DFT results

formula	space group	case	functional	remark	result
Zr8NO2	-	(10-10) film, about 12 Å thick (on the ordered crystal's own axes)	TM	-	workfunction 3.22 eV
MoCu	P4/mmm, No. 123	W$_{\mathrm{Mo}}$, site fraction 1/16	r²SCAN+rVV10	-	density of electronic states g(E) within roughly 0.4 eV on either side of the Fermi level 0.652 states/eV per atom
SrMg$_{3}$SnN$_{4}$	Cm, No. 8	-	optPBE-vdW	-	electron effective mass m* 0.19 m0
(100) MoRh$_{2}$ surface	Pnma, No. 62	4.7 Å thick film	DFT (PBEsol)	-	density of electronic states g(E) within roughly 0.2 eV on either side of the Fermi level 1.135 states/eV per atom
CeCuOS	P4/nmm	neutral O vacancy, 32-atom cell	DFT (PBEsol)	-	density of electronic states g(E) within roughly 0.4 eV on either side of the Fermi level 1.755 states/eV per atom; spin polarisation in the vicinity of the Fermi level 72.39 %; net spin magnetization integrated over the cell 7.935 μ_B; largest local spin magnetic moment μ$_{spin}$ 0.788 μ_B
(100) WV$_{2}$IrO$_{8}$ surface	Imm2, No. 44	9.8 Å thick film	DFT (PBEsol)	-	computed E$_{g}$ 0.00 eV
CdHgZn$_{2}$Se$_{4}$	P1, No. 1	Cu$_{\mathrm{Zn}}$ (site 2 of 2), site fraction 1/8	DFT-LDA	-	substitution energy E$_{sub}$ 1.41 eV
LaMnSbO$_{6}$	P312, No. 149	-	PBEsol+DMFT	-	highest long-lived on-site d-electron moment in the paramagnetic (PM) phase 2.970 μ_B; largest instantaneous d-shell magnetic moment 3.168 μ_B
Cd$_{5}$OS$_{4}$	I-4m2, No. 119	-	HISS	-	computed E$_{g}$ 2.21 eV
strontium nickelate (SrNiO$_{3}$)	Pnma, No. 62	(001)-oriented surface, 5.3 Å thick film	DFT (PBEsol)	-	EA 5.09 eV
(001) ZrTi$_{2}$V$_{2}$N$_{5}$ surface	I4/mmm, No. 139	10.6 Å thick film	r²SCAN+SOC	doubtful: it includes the strain energy of another functional's geometry	surface energy γ 1.31 J m-2
CsCaMnCl$_{6}$	C2, No. 5	-	r²SCAN+rVV10	doubtful: it includes the strain energy of another functional's geometry	E$_{f}$ -2.08 eV atom⁻¹
Ca4Pt3	R-3m	neutral Ca vacancy (5-fold site), 28-atom cell	DFT (PBEsol)	-	density of electronic states g(E) within roughly 0.4 eV on either side of the Fermi level 0.322 states/eV per atom
(110) La$_{3}$IrAu surface	Cmcm, No. 63	11.9 Å thick film	BEEF-vdW	-	workfunction 3.03 eV
Pb$_{8}$S$_{4}$SeTe$_{3}$	P-1, No. 2	neutral Se$_{\mathrm{Pb}}$ (site 1 of 4), 32-site supercell, all Δμ = 0 relative to the elemental phases	PET-OMAD-S (machine-learned potential)	-	formation enthalpy 1.91 eV
BaLaCuS$_{2}$Se	Cmcm, No. 63	Cl$_{\mathrm{Se}}$, site fraction 1/6	hybrid DFT (HSE06)	-	computed maximum bandgap in the neighbourhood of the Fermi energy 2.099 eV; computed HOMO-LUMO gap 0.000 eV
TaNb$_{3}$Co$_{2}$Si$_{4}$	C2, No. 5	-	PET-OMat-S (machine-learned potential)	-	Voigt–Reuss–Hill shear modulus 129.4 GPa; E$_{VRH}$ 320.7 GPa; maximum zone-centre phonon frequency ω$_{max}$ of the modelled cell 473.4 cm⁻¹; mixing enthalpy with respect to Immm Nb$_{2}$CoSi$_{2}$ and Immm Ta$_{2}$CoSi$_{2}$ -1.375 meV atom⁻¹; Poisson's ratio (Voigt–Reuss–Hill average) 0.239; aggregate compressional wave velocity V$_{P}$ 6.856 km/s
CaScS$_{2}$	R-3m, No. 166	neutral Vac$_{\mathrm{Ca}}$, 28-site supercell, all Δμ = 0 relative to the elemental phases	DFT-LDA	doubtful: it includes the strain energy of another functional's geometry	formation enthalpy 2.50 eV
Pt$_{2}$CuGa	I4/mmm, No. 139	neutral Vac$_{\mathrm{Pt}}$, 32 atoms/cell	HSEsol	-	density of electronic states g(E) within roughly 0.4 eV on either side of the Fermi level 0.214 states/eV per atom
(010) ScInAl$_{2}$N$_{4}$ surface	C2/m, No. 12	6.1 Å thick film	DFT (r2SCAN)	-	computed minimum direct band gap 0.897 eV
SrMgAuAg	R3m	(11-20) surface, 9.4 Å film	DFT (r2SCAN)	-	surface energy γ 0.77 J m-2
(110) Y$_{5}$GaAl$_{4}$ surface	P4/mmm, No. 123	7.5 Å thick film	MACE-MPA-0 (machine-learned potential)	-	surface energy γ 1.08 J m-2
lutetium scandium oxide (LuScO$_{3}$)	Pnma, No. 62	(100)-oriented surface, 8.4 Å thick film	r²SCAN+rVV10	-	ionization energy 6.08 eV
SrAu$_{3}$	R-3m, No. 166	-	PET-OMat-S (machine-learned potential)	without LO-TO splitting	highest optical phonon frequency at Γ 128 cm⁻¹